{"formula": "Mg2CdCuO4", "sg": "P4mm, #99", "xc": "r2SCAN", "remark": "doubtful", "electronic density of states near the Fermi level (within about 0.2 eV) [states/eV per atom]": 0.088}